Computed values

Task: estimate the SevenNet-l3i5 (machine-learned potential) result for RuCo8 in I4/mmm.
Answer: lowest optical phonon at the zone centre (negative if imaginary) 120.8 cm⁻¹